We ran r2SCAN+rVV10 on cubic cesium calcium cadmium bromide Cs4CaCd3Br12 in Im-3m and found that its mean atomic volume is 33.9 Å³ per atom. We ran r²SCAN on tetragonal Nb-Mn-Pd compound NbMnPd6 in P4/mmm and found that its mean atomic volume is 15.1 Å³ per atom. When monoclinic chromium niobium sulfide CrNbS4 in P2/m is calculated with r2SCAN+rVV10, the mean atomic volume is 19.7 Å³ per atom. When Y2Ir5InGa2 in P4/mbm is calculated with r²SCAN, the mean atomic volume is 17.2 Å³ per atom. When triclinic C36H16F10O2 in P-1 is calculated with r2SCAN+rVV10, the mean atomic volume is 9.9 Å³ per atom. When C10H10N2O4 in P21/c is calculated with r2SCAN+rVV10, the mean atomic volume is 9.8 Å³ per atom. When Fr2ReI6 in Fm-3m is calculated with r2SCAN+rVV10, the mean atomic volume is 42.1 Å³ per atom. We ran r²SCAN on tetragonal Pd-Pt-Cu compound Pd2Pt5Cu in I4/mmm and found that its mean atomic volume is 14.7 Å³ per atom. We ran r²SCAN on orthorhombic Y-Pd-Ga compound YPdGa2 in Cmcm and found that its mean atomic volume is 18.3 Å³ per atom. We ran r²SCAN on rhombohedral cadmium uranium oxide Cd3UO6 in R-3 and found that its mean atomic volume is 14.5 Å³ per atom. When ScPoBr in Pmmn is calculated with r2SCAN+rVV10, the mean atomic volume is 31.7 Å³ per atom. We ran r2SCAN+rVV10 on orthorhombic francium copper plutonium telluride FrCuPuTe3 in Cmcm and found that its mean atomic volume is 35.5 Å³ per atom. When tetragonal Sr-Mg-Au-Al compound Sr2MgAu3Al4 in P-4m2 is calculated with r²SCAN, the mean atomic volume is 21.8 Å³ per atom. We ran r2SCAN+rVV10 on orthorhombic BiBrO2Ra in Cmcm and found that its mean atomic volume is 24.0 Å³ per atom. When tetragonal copper tantalum oxide Cu6TaO8 in I422 is calculated with r²SCAN, the mean atomic volume is 12.7 Å³ per atom. We ran r2SCAN+rVV10 on monoclinic C12H14CuO7P2 in C2/c and found that its mean atomic volume is 9.5 Å³ per atom.